DFT results

With PBEsol, we obtain for an ordered alloy with Ta substituting for 1 of 16 W atoms in W in Im-3m (charge-neutral W15Ta cell with Pm-3m symmetry, uniaxial tensile loading along [100], all other stress components relaxed to zero) a true stress σ at a tensile strain of 15% of 30.2 GPa, a true stress σ at a tensile strain of 17.5% of 29.9 GPa and a true stress σ at a tensile strain of 20% of 26.8 GPa. With HISS, we obtain for an O vacancy near the interface in HfO2/SiO2/Si(001) (0.4 Å on the a-SiO2 side of interface 3, the second one between SiO2 and HfO2, at a site bonded to 2 Hf + 1 Si) (remark: one site in one model; one charge is only metastable; not converged with the cell's size; the same calculation in HSE06 missed its lab check) a Fermi energy relative to the Si VBM at which charge states +2 and 0 are equally stable of -0.05 eV. Calculations on a Ga atom (with a share of the trapped electrons; neighbours O at 1.91, 1.92, 1.99 and 2.01 Å; nearest metal Ga at 2.80 Å; 1.83 Å from the defect) at an O vacancy holding one H (charge -1; as H on metal; the missing O was bonded to 4 Ga; nearest metals Ga at 1.4 Å, Ga at 1.8 Å, Ga at 2.3 Å, Ga at 2.5 Å and Ga at 3.3 Å) in non-crystalline In-Ga oxide of metal composition In:Ga = 1:5 with r2SCAN (remark: a learned potential made the glass; it may ionize in a larger cell; metals trap two of the electrons, and in HSE06 such forms are almost never as stable as charge +1) yield an increase in s-electron count within the atomic sphere relative to the same atom without the defect of 0.05. With HSE06, we obtain for H_i in the interface region of HfO2 on In-terminated InAs(001) (1.8 Å into the InAs from interface 1, the upper cation-terminated (001) face of InAs against HfO2, bonded to 1 O at charge +1, bonded to 1 In at charge -1) (remark: one site in one model; one charge is only metastable; its depth differs with its charge; this method missed its lab check) a trap energy E_T − E_V for the +1/0 transition, with respect to the InAs valence band of 2.33 eV, a trap level (+1/0) below E_C of InAs of -2.09 eV, a (+1/0) charge transition level above the VBM of amorphous HfO2 of 4.81 eV, a (+1/0) charge transition level below the CBM of amorphous HfO2 of 0.74 eV, a trap energy E_T − E_V for the +1/-1 transition, with respect to the InAs valence band of 1.35 eV and a trap level (+1/-1) below E_C of InAs of -1.11 eV.